Relaxed structures from a DFT study of interstitial Ga near the interface of amorphous HfO2 on amorphous In3GaZn2O8

They can include metastable forms and reference structures, such as a clean host or a free molecule. Learned potentials proposed many of the starting structures, and made any amorphous part.

A periodic cell (Ga11Hf40In30O160Zn20, charge +3), relaxed in r2SCAN:
261
Lattice="11 0 0 0 11 0 0 0 26.6804" pbc="T T T"
O 7.918 0.96 0.024
In 1.714 9.228 0.226
O 4.349 5.714 0.334
O 5.034 0.059 0.507
O 3.45 8.242 0.723
Ga 0.862 4.045 0.775
In 9.672 1.817 0.945
Zn 5.072 1.926 1.007
O 10.549 5.394 0.954
O 0.39 7.811 1.165
O 6.995 5.32 1.433
Zn 6.929 7.421 1.434
O 7.468 9.625 1.446
O 8.87 7.327 1.707
In 1.962 0.953 1.813
In 9.628 9.393 1.797
In 4.859 9.495 1.873
O 0.71 10.253 1.903
Zn 7.229 0.476 2.037
O 0.592 2.575 1.982
O 1.939 5.013 2.041
In 3.663 6.507 2.098
O 3.562 2.223 2.33
In 8.868 5.23 2.323
Zn 5.886 4.137 2.413
Ga 0.725 6.437 2.399
O 9.241 0.42 2.498
O 6.373 2.295 2.514
O 9.116 3.185 2.806
O 5.381 7.622 2.764
O 3.158 10.467 2.895
Zn 3.017 3.809 3.279
O 2.116 7.307 3.309
O 5.83 10.749 3.374
O 4.585 5.021 3.486
In 1.576 9.252 3.619
Zn 4.346 0.951 3.663
O 10.536 5.852 3.693
O 10.283 9.11 3.931
Zn 7.684 2.372 3.956
In 10.927 3.457 3.996
O 7.9 5.598 4.275
In 10.005 0.178 4.486
O 0.615 1.447 4.586
In 5.83 6.542 4.611
In 9.237 7.357 4.567
O 7.301 8.1 4.832
O 1.895 3.862 4.906
O 8.031 0.666 4.997
In 6.617 9.959 5.095
O 3.824 1.576 5.368
O 1.971 9.222 5.63
O 7.055 3.052 5.707
O 9.812 3.79 5.72
O 3.952 6.895 5.697
Ga 8.055 4.624 5.901
In 1.939 2.023 6.131
In 2.665 5.359 6.2
O 4.809 9.741 6.24
O 6.281 5.468 6.368
Ga 3.457 8.469 6.453
O 9.592 7.877 6.62
O 10.345 10.826 6.652
Ga 4.266 0.423 6.762
Zn 5.447 3.513 6.828
In 7.627 1.399 6.99
Zn 1.186 9.967 7.134
O 7.457 10.183 7.106
Ga 9.187 9.532 7.265
O 3.698 4.047 7.435
O 1.035 5.62 7.399
O 5.593 1.467 7.459
O 2.628 0.415 7.59
O 8.685 5.173 7.635
In 10.607 4.094 7.694
O 0.871 2.373 7.951
O 9.033 2.347 8.139
Zn 6.195 6.08 8.146
Ga 9.036 6.899 8.078
O 2.81 8.225 8.172
In 10.458 0.82 8.632
O 6.236 4.017 8.781
O 7.416 7.519 8.764
Zn 1.513 6.773 8.919
O 0.651 10.014 8.981
In 6.878 9.654 9.128
O 9.154 9.69 9.125
O 10.444 6.995 9.255
Zn 2.133 1.97 9.422
Zn 5.419 1.272 9.452
In 4.245 4.421 9.538
O 7.267 0.76 9.574
In 8.056 3.649 9.641
O 4.856 10.33 9.613
In 2.723 9.754 9.679
O 10.118 4.276 9.816
O 5.213 6.395 9.833
O 3.993 2.403 9.9
O 2.602 5.618 10.189
Ga 10.583 8.811 10.185
O 10.244 1.109 10.617
O 1.379 8.034 10.636
O 2.311 0.48 10.757
Ga 9.857 5.976 10.819
In 6.976 7.078 11.02
O 8.044 5.332 11.131
O 1.58 2.934 11.164
In 3.727 7.112 11.189
O 6.66 9.115 11.183
In 8.292 0.728 11.342
O 9.178 7.735 11.258
O 8.359 2.8 11.617
In 10.536 3.024 11.629
O 3.55 9.107 11.657
Ga 5.148 10.099 11.667
Zn 0.745 0.405 11.888
In 3.586 1.911 11.971
O 10.825 9.68 11.994
O 4.024 4.069 12.069
In 1.989 4.75 12.097
O 5.496 0.896 12.18
O 10.853 5.236 12.192
O 5.407 6.746 12.548
In 1.347 8.344 12.774
Zn 8.017 4.272 12.896
O 2.587 6.576 13.11
In 9.147 8.814 13.072
O 8.07 10.708 13.063
O 10.757 1.531 13.165
Ga 4.952 5.084 13.271
O 2.578 0.976 13.549
O 5.209 9.864 13.674
O 6.371 4.069 13.772
O 10.707 7.504 13.829
O 1.206 3.917 13.948
O 7.737 7.673 14.001
Zn 5.884 8.039 14.013
Hf 6.357 0.432 14.295
O 9.202 4.554 14.38
Hf 10.963 5.591 14.389
Zn 3.364 10.364 14.363
O 2.248 8.749 14.65
Zn 9.773 0.702 14.741
Hf 1.165 2.026 14.714
O 4.302 5.304 14.998
O 5.169 1.928 15.08
O 8.068 0.4 15.432
Hf 3.138 7.01 15.38
O 0.485 10.929 15.354
Zn 8.273 6.742 15.56
O 10.425 2.413 15.688
O 4.905 7.986 15.674
Hf 5.811 3.899 15.774
O 1.475 5.926 15.816
O 2.452 2.387 16.225
O 9.978 5.954 16.233
O 5.818 10.762 16.18
O 3.091 10.723 16.291
O 7.471 2.789 16.357
Hf 9.233 3.866 16.431
O 6.957 5.447 16.363
Hf 1.344 9.737 16.692
Hf 4.319 1.209 16.862
O 7.642 7.955 17.034
Hf 5.813 8.941 17.223
O 4.66 3.406 17.34
O 2.504 7.839 17.272
Hf 7.791 0.928 17.358
O 10.797 8.287 17.369
O 0.128 4.127 17.583
Hf 0.637 6.414 17.659
O 9.49 10.693 17.668
Hf 2.006 3.324 17.918
O 8.618 4.653 18.213
O 5.936 1.278 18.315
O 9.226 2.091 18.259
Hf 7.072 6.025 18.345
Hf 9.043 8.814 18.338
O 5.302 7.389 18.423
O 4.488 9.915 18.529
O 7.226 10.037 18.523
O 1.285 10.676 18.475
O 3.352 1.887 18.675
O 2.181 5.193 18.706
O 0.878 2.146 19.124
Hf 10.479 0.57 19.245
O 5.983 4.82 19.35
Hf 5.238 3.003 19.439
Hf 10.047 3.688 19.436
Hf 3.603 8.156 19.376
O 10.675 5.881 19.501
O 8.338 7.194 19.485
O 1.488 7.725 19.733
O 10.013 9.483 20.001
Hf 5.904 10.71 20.05
Hf 2.503 0.671 20.092
O 6.824 2.423 20.502
Hf 1.53 5.785 20.638
O 4.515 1.043 20.725
O 9.815 1.953 20.717
O 8.719 4.511 20.745
O 3.624 6.584 20.652
O 2.718 9.707 20.739
O 5.088 9.039 20.91
O 0.636 0.189 21.007
O 0.492 3.997 21.034
O 4.285 3.689 21.131
Hf 9.296 6.359 21.135
Hf 0.705 9.073 21.192
O 7.339 10.665 21.398
O 2.302 1.926 21.715
O 0.106 6.981 21.884
Hf 7.497 3.461 21.986
Hf 0.32 2.149 22.07
O 8.027 7.617 22.096
Hf 4.411 5.491 22.197
O 6.426 5.188 22.39
O 2.27 5.629 22.532
Hf 4.155 2.154 22.637
Hf 3.907 9.127 22.585
Hf 8.204 9.527 22.674
O 1.962 8.557 22.828
O 10.217 9.405 22.801
O 4.211 0.028 23.105
O 8.882 5.378 23.108
O 6.198 2.353 23.266
O 8.893 2.607 23.3
O 4.799 7.358 23.276
O 4.044 4.058 23.614
O 0.608 0.666 23.717
O 0.445 3.249 23.817
Hf 7.279 6.571 23.796
Hf 1.359 6.851 23.813
O 7.278 8.626 24.282
O 8.615 10.909 24.296
Hf 9.737 4.197 24.546
O 3.225 1.842 24.554
Hf 7.515 1.72 24.697
Hf 10.52 10.244 24.68
O 6.154 0.173 24.934
O 10.945 5.899 24.925
O 3.75 9.19 24.856
O 5.776 5.802 25.003
O 2.809 6.285 25.059
Hf 4.146 0.114 25.227
Hf 1.186 1.899 25.239
O 0.585 8.48 25.239
O 8.092 3.495 25.543
O 8.41 6.271 25.537
Hf 3.869 4.299 25.581
Hf 4.49 7.365 25.566
Hf 7.314 9.852 26.044
O 10.853 0.574 26.2
O 10.642 3.132 26.226
O 9.317 9.121 26.228
O 5.359 3.15 26.275
O 2.211 3.46 26.333
Zn 6.796 4.71 26.294
Hf 10.054 7.096 26.354
O 2.38 0.271 26.455
O 6.005 8.319 26.591

A periodic cell (Ga11Hf40In30O160Zn20, charge +3), relaxed in r2SCAN:
261
Lattice="11 0 0 0 11 0 0 0 26.6804" pbc="T T T"
O 7.909 0.939 0.022
In 1.71 9.206 0.216
O 4.351 5.715 0.356
O 4.971 0.074 0.503
O 3.443 8.229 0.743
Ga 0.844 4.038 0.777
In 9.656 1.81 0.948
O 10.504 5.412 0.909
Zn 5.026 1.931 1.008
O 0.332 7.789 1.143
O 6.994 5.393 1.412
O 7.488 9.622 1.439
Zn 6.936 7.483 1.554
In 1.945 0.941 1.781
In 9.668 9.422 1.765
O 0.732 10.233 1.843
In 4.816 9.499 1.853
Zn 7.227 0.488 2.025
O 0.578 2.569 1.998
O 1.927 5.014 2.024
In 3.654 6.518 2.117
O 8.817 7.405 2.161
O 3.515 2.227 2.346
Zn 5.843 4.182 2.329
In 8.851 5.208 2.308
Ga 0.709 6.424 2.39
O 9.229 0.417 2.505
O 6.345 2.339 2.455
O 9.081 3.179 2.775
O 5.388 7.668 2.93
O 3.123 10.464 2.915
Zn 2.962 3.807 3.323
O 2.081 7.334 3.277
O 5.778 10.768 3.299
O 4.549 5.017 3.474
Zn 4.282 0.956 3.675
O 10.56 5.729 3.673
In 1.564 9.279 3.675
Zn 7.613 2.433 3.924
O 10.37 9.151 3.888
In 10.897 3.381 4.004
O 7.828 5.708 4.259
In 9.259 7.381 4.332
In 9.831 0.097 4.571
O 0.476 1.332 4.637
In 5.689 6.481 4.704
O 7.862 0.707 4.912
O 1.852 3.77 4.966
In 6.432 10.042 5.079
O 7.606 8.382 5.238
O 3.753 1.474 5.401
O 6.988 3.135 5.657
O 9.72 3.699 5.682
O 3.775 6.876 5.727
O 1.856 9.199 5.743
Ga 8.025 4.687 5.844
In 1.854 1.777 6.14
O 4.666 9.735 6.192
In 2.538 5.292 6.283
O 6.296 5.553 6.432
O 10.004 7.837 6.379
Ga 3.357 8.463 6.555
O 9.812 10.458 6.672
Ga 4.285 0.43 6.87
In 7.541 1.429 6.906
Zn 5.46 3.634 6.901
Ga 8.444 8.942 6.896
Zn 0.409 9.283 6.917
O 7.17 10.35 7.183
O 0.798 5.581 7.448
O 5.543 1.597 7.481
O 3.71 4.184 7.53
O 8.757 5.318 7.488
Ga 10.134 6.506 7.584
In 10.398 3.73 7.714
O 2.703 0.41 7.752
O 0.792 2.196 7.893
O 8.987 2.171 8.117
Zn 6.838 6.18 8.211
O 7.69 7.961 8.278
O 2.963 8.137 8.358
In 10.273 0.492 8.588
O 6.408 4.013 8.748
O 0.519 9.754 8.805
Zn 1.546 6.838 9.176
O 10.46 6.983 9.293
In 6.924 9.738 9.258
Zn 2.092 2.07 9.385
Zn 5.396 1.352 9.487
In 2.618 9.96 9.462
In 4.466 4.515 9.557
O 4.849 10.438 9.623
O 7.243 1.028 9.822
In 7.963 3.259 9.849
O 9.966 4.186 9.771
O 5.642 6.373 9.807
O 9.044 10.007 9.756
O 3.985 2.523 9.884
O 2.873 5.824 10.216
Ga 10.46 8.781 10.282
O 10.462 1.238 10.502
O 2.277 0.558 10.709
Ga 9.763 5.887 10.748
In 4.139 7.458 10.706
O 1.197 8.036 10.738
O 1.636 3.103 11.089
O 6.282 8.879 11.101
O 8.022 5.204 11.223
In 8.646 0.539 11.345
O 9.138 7.662 11.323
In 7.071 6.996 11.521
O 3.409 9.162 11.565
In 10.628 3.065 11.661
Ga 5.014 10.179 11.65
O 8.494 2.642 11.816
Zn 0.786 0.391 11.899
In 3.524 2.003 11.938
In 2.053 4.925 12.02
O 4.026 4.102 12.084
O 10.88 5.271 12.113
O 10.77 9.735 12.088
O 5.365 0.93 12.241
O 5.165 6.791 12.573
In 1.381 8.361 12.783
Zn 8.085 4.16 12.973
O 7.913 10.533 12.965
O 10.765 1.501 13.16
In 9.161 8.798 13.163
Ga 4.906 5.107 13.296
O 2.211 6.483 13.446
O 2.543 0.988 13.507
O 5.129 9.866 13.655
O 6.383 4.162 13.771
O 7.615 7.517 13.797
O 1.204 3.894 13.866
O 10.675 7.57 13.923
Zn 5.778 8.065 14.021
Hf 6.33 0.427 14.21
O 9.273 4.634 14.388
Hf 0.088 5.644 14.372
Zn 3.323 10.403 14.368
Hf 1.184 2.064 14.689
O 2.242 8.776 14.698
Zn 9.814 0.736 14.774
O 4.295 5.296 15.036
O 5.195 1.95 15.066
O 8.071 0.451 15.331
Hf 3.093 6.967 15.401
O 0.501 10.953 15.372
Zn 8.27 6.692 15.46
O 10.449 2.443 15.689
O 4.869 7.978 15.691
Hf 5.836 3.903 15.758
O 1.507 5.818 15.941
O 5.848 10.767 16.145
O 2.476 2.421 16.203
O 10.014 5.989 16.238
O 7.511 2.814 16.333
O 3.105 10.754 16.302
Hf 9.273 3.914 16.414
O 6.977 5.458 16.354
Hf 1.356 9.739 16.667
Hf 4.341 1.233 16.836
O 7.664 7.982 16.93
Hf 5.818 8.947 17.192
Hf 7.794 0.933 17.289
O 4.706 3.413 17.341
O 2.505 7.83 17.306
O 10.812 8.305 17.358
O 0.104 4.116 17.616
O 9.488 10.692 17.611
Hf 0.62 6.429 17.688
Hf 1.986 3.324 17.903
O 8.614 4.643 18.214
O 5.954 1.277 18.29
O 9.212 2.062 18.27
Hf 7.068 6.019 18.331
Hf 9.037 8.815 18.284
O 5.327 7.39 18.412
O 4.499 9.903 18.522
O 7.234 10.029 18.499
O 1.29 10.668 18.469
O 3.356 1.902 18.657
O 2.182 5.164 18.738
O 0.876 2.127 19.117
Hf 10.471 0.552 19.22
Hf 3.596 8.142 19.332
Hf 5.244 2.998 19.419
Hf 10.025 3.663 19.435
O 5.998 4.82 19.37
O 10.666 5.864 19.517
O 8.343 7.197 19.45
O 1.469 7.7 19.723
O 10.016 9.48 19.96
Hf 5.922 10.709 20.025
Hf 2.508 0.657 20.054
O 6.823 2.402 20.496
Hf 1.526 5.76 20.632
O 3.625 6.595 20.649
O 4.521 1.033 20.703
O 9.812 1.928 20.718
O 2.726 9.684 20.706
O 8.714 4.504 20.757
O 5.115 9.046 20.907
O 0.644 0.173 20.991
O 0.485 3.976 21.036
O 4.295 3.678 21.126
Hf 9.294 6.355 21.115
Hf 0.701 9.064 21.158
O 7.352 10.662 21.389
O 2.312 1.909 21.694
O 0.105 6.969 21.888
Hf 0.334 2.125 22.044
Hf 7.489 3.437 21.977
O 8.017 7.604 22.09
Hf 4.423 5.479 22.172
O 6.433 5.171 22.399
O 2.288 5.6 22.52
Hf 3.921 9.117 22.549
Hf 4.152 2.144 22.62
Hf 8.184 9.515 22.671
O 1.967 8.558 22.801
O 10.197 9.398 22.781
O 4.212 0.014 23.094
O 8.889 5.371 23.117
O 6.193 2.331 23.269
O 8.88 2.588 23.305
O 4.787 7.344 23.271
O 4.059 4.058 23.615
O 0.618 0.639 23.707
O 0.437 3.215 23.807
Hf 7.289 6.552 23.789
Hf 1.401 6.848 23.767
O 7.253 8.601 24.293
O 8.605 10.883 24.301
O 3.22 1.839 24.541
Hf 9.734 4.161 24.524
Hf 7.505 1.702 24.7
Hf 10.519 10.236 24.655
O 6.149 0.148 24.948
O 10.982 5.872 24.855
O 3.748 9.175 24.865
O 5.795 5.813 25.015
O 2.822 6.282 25.069
Hf 4.134 0.104 25.21
Hf 1.181 1.884 25.231
O 0.596 8.46 25.211
O 8.087 3.483 25.544
O 8.442 6.28 25.548
Hf 3.852 4.304 25.579
Hf 4.508 7.361 25.564
Hf 7.321 9.825 26.046
O 10.822 0.571 26.179
O 10.641 3.128 26.23
Hf 10.139 7.065 26.243
O 9.32 9.069 26.228
O 5.346 3.175 26.294
O 2.2 3.45 26.333
Zn 6.803 4.711 26.292
O 2.355 0.26 26.421
O 5.987 8.315 26.663

A periodic cell (Ga11Hf40In30O160Zn20, charge +3), relaxed in r2SCAN:
261
Lattice="11 0 0 0 11 0 0 0 26.6804" pbc="T T T"
O 7.918 0.95 0.02
In 1.7 9.22 0.228
O 4.358 5.737 0.352
O 4.972 0.083 0.501
O 3.441 8.247 0.735
Ga 0.837 4.049 0.775
O 10.493 5.421 0.906
In 9.662 1.819 0.956
Zn 5.009 1.934 1.011
O 0.324 7.799 1.141
O 7.007 5.422 1.408
O 7.493 9.63 1.437
Zn 6.946 7.513 1.571
In 1.93 0.95 1.792
In 9.668 9.416 1.786
In 4.803 9.514 1.852
O 0.727 10.238 1.862
Zn 7.223 0.504 1.999
O 0.568 2.583 1.998
O 1.927 5.029 2.01
In 3.651 6.534 2.106
O 8.822 7.423 2.201
O 3.502 2.239 2.345
Zn 5.83 4.189 2.26
In 8.85 5.226 2.329
O 6.35 2.354 2.444
Ga 0.713 6.438 2.383
O 9.224 0.422 2.508
O 9.079 3.194 2.804
O 5.384 7.688 2.929
O 3.118 10.475 2.93
Zn 2.956 3.826 3.321
O 2.086 7.35 3.266
O 5.769 10.805 3.276
O 4.556 5.02 3.437
Zn 4.265 0.979 3.678
O 10.574 5.738 3.666
In 1.576 9.285 3.713
Zn 7.597 2.428 3.926
O 10.395 9.16 3.925
In 10.897 3.423 4.03
O 7.838 5.738 4.291
In 9.302 7.374 4.378
In 9.85 0.126 4.556
O 0.478 1.375 4.647
In 5.671 6.461 4.674
O 7.87 0.709 4.944
O 1.867 3.791 4.965
In 6.405 10.077 5.052
O 7.658 8.483 5.186
O 3.754 1.492 5.409
O 7.005 3.131 5.667
O 9.755 3.802 5.718
O 3.797 6.872 5.735
O 1.86 9.167 5.784
Ga 8.034 4.682 5.858
In 1.857 1.832 6.155
O 4.67 9.744 6.191
In 2.552 5.294 6.331
O 6.271 5.54 6.404
O 9.963 7.804 6.454
Ga 3.377 8.449 6.578
O 9.863 10.493 6.663
Ga 8.482 9.096 6.79
Ga 4.28 0.437 6.87
In 7.585 1.452 6.943
Zn 5.452 3.581 6.886
Zn 0.403 9.175 6.962
O 7.168 10.357 7.215
O 5.566 1.576 7.471
O 3.741 4.143 7.535
O 0.923 5.576 7.549
O 8.635 5.222 7.595
In 10.498 3.938 7.742
O 2.699 0.431 7.751
O 0.793 2.255 7.906
Ga 9.37 6.835 7.9
O 9.047 2.247 8.105
Zn 6.633 6.072 8.204
O 7.804 7.896 8.166
O 3.022 8.133 8.396
In 10.332 0.551 8.57
O 6.36 3.979 8.787
O 0.536 9.757 8.82
Zn 1.473 6.73 9.093
O 10.409 6.975 9.34
In 6.97 9.777 9.269
Zn 2.084 2.075 9.394
In 2.638 9.979 9.439
Zn 5.421 1.358 9.485
In 4.425 4.471 9.588
O 4.87 10.438 9.609
O 9.073 9.998 9.732
O 7.276 1.026 9.778
In 8.011 3.302 9.81
O 10.002 4.217 9.824
O 5.619 6.395 9.807
O 3.979 2.479 9.895
O 2.85 5.78 10.208
Ga 10.503 8.787 10.302
O 10.476 1.231 10.509
In 4.048 7.453 10.627
O 2.276 0.551 10.709
O 1.21 7.942 10.725
Ga 9.768 5.901 10.83
O 1.643 3.09 11.115
O 6.339 8.91 11.082
O 8.011 5.222 11.229
In 8.652 0.551 11.328
O 9.121 7.679 11.351
In 7.044 7.008 11.535
O 3.413 9.16 11.545
Ga 5.025 10.162 11.632
In 10.633 3.059 11.67
O 8.493 2.652 11.79
Zn 0.8 0.385 11.912
In 3.531 1.983 11.946
In 2.057 4.914 12.035
O 4.037 4.091 12.077
O 10.808 9.711 12.079
O 5.381 0.916 12.228
O 10.885 5.266 12.164
O 5.135 6.807 12.546
In 1.394 8.333 12.772
Zn 8.083 4.151 12.968
O 7.945 10.551 12.965
O 10.761 1.491 13.163
In 9.166 8.803 13.174
Ga 4.907 5.121 13.281
O 2.541 0.974 13.509
O 2.212 6.468 13.459
O 5.133 9.859 13.643
O 6.382 4.177 13.765
O 7.604 7.525 13.805
O 1.208 3.884 13.885
O 10.678 7.566 13.929
Zn 5.761 8.055 14.019
Hf 6.333 0.421 14.205
O 9.266 4.629 14.393
Hf 0.089 5.639 14.385
Zn 3.327 10.389 14.366
Hf 1.181 2.053 14.695
O 2.246 8.766 14.693
Zn 9.807 0.728 14.775
O 4.298 5.297 15.025
O 5.198 1.946 15.055
O 8.067 0.438 15.337
Hf 3.094 6.962 15.405
O 0.496 10.942 15.371
Zn 8.265 6.688 15.458
O 10.445 2.434 15.692
Hf 5.834 3.903 15.748
O 4.866 7.975 15.694
O 1.511 5.812 15.954
O 5.838 10.762 16.137
O 2.477 2.414 16.203
O 10.012 5.986 16.244
O 7.509 2.81 16.328
O 3.102 10.751 16.298
Hf 9.269 3.908 16.416
O 6.974 5.454 16.355
Hf 1.357 9.735 16.668
Hf 4.34 1.232 16.829
O 7.662 7.978 16.933
Hf 5.818 8.946 17.192
Hf 7.794 0.933 17.291
O 4.706 3.412 17.333
O 2.504 7.832 17.309
O 10.812 8.303 17.359
O 0.103 4.112 17.617
O 9.488 10.691 17.613
Hf 0.618 6.428 17.693
Hf 1.985 3.324 17.901
O 8.611 4.639 18.215
O 5.952 1.277 18.286
O 9.211 2.062 18.27
Hf 7.067 6.018 18.33
Hf 9.036 8.814 18.284
O 5.326 7.389 18.412
O 4.499 9.903 18.521
O 7.233 10.03 18.497
O 1.29 10.667 18.468
O 3.357 1.903 18.655
O 2.182 5.16 18.742
O 0.878 2.126 19.118
Hf 10.472 0.551 19.219
Hf 3.595 8.142 19.331
Hf 5.242 2.998 19.415
Hf 10.025 3.662 19.436
O 5.995 4.82 19.367
O 8.344 7.195 19.449
O 10.666 5.862 19.519
O 1.468 7.698 19.723
O 10.015 9.48 19.961
Hf 5.923 10.712 20.024
Hf 2.508 0.659 20.053
O 6.822 2.402 20.492
Hf 1.528 5.759 20.634
O 3.625 6.596 20.648
O 4.521 1.035 20.701
O 9.812 1.927 20.717
O 2.727 9.685 20.704
O 8.714 4.504 20.757
O 5.118 9.05 20.907
O 0.645 0.173 20.991
O 0.485 3.975 21.038
O 4.297 3.679 21.126
Hf 9.296 6.355 21.114
Hf 0.703 9.065 21.158
O 7.356 10.666 21.386
O 2.312 1.91 21.695
O 0.107 6.97 21.888
Hf 0.333 2.125 22.045
Hf 7.488 3.437 21.973
O 8.02 7.609 22.084
Hf 4.425 5.481 22.171
O 6.436 5.174 22.394
O 2.29 5.601 22.522
Hf 3.924 9.122 22.547
Hf 4.153 2.147 22.621
Hf 8.189 9.519 22.666
O 1.97 8.561 22.799
O 10.202 9.401 22.783
O 4.216 0.021 23.093
O 8.892 5.378 23.114
O 6.196 2.333 23.269
O 8.886 2.59 23.297
O 4.791 7.348 23.265
O 4.064 4.061 23.618
O 0.621 0.642 23.71
O 0.44 3.217 23.807
Hf 7.29 6.558 23.781
Hf 1.405 6.853 23.767
O 7.254 8.608 24.287
O 8.609 10.886 24.299
O 3.223 1.842 24.545
Hf 9.737 4.164 24.518
Hf 7.514 1.704 24.694
Hf 10.523 10.239 24.658
O 10.985 5.875 24.852
O 3.753 9.181 24.855
O 6.153 0.157 24.951
O 5.798 5.822 25.009
O 2.828 6.289 25.067
Hf 4.136 0.108 25.209
Hf 1.184 1.889 25.233
O 0.6 8.465 25.211
O 8.082 3.491 25.53
O 8.442 6.288 25.541
Hf 3.85 4.32 25.58
Hf 4.515 7.373 25.56
Hf 7.327 9.828 26.042
O 10.826 0.574 26.183
O 10.636 3.134 26.227
Hf 10.139 7.069 26.237
O 9.322 9.072 26.229
O 5.341 3.212 26.333
O 2.195 3.464 26.327
Zn 6.822 4.737 26.285
O 2.358 0.267 26.43
O 5.99 8.325 26.662
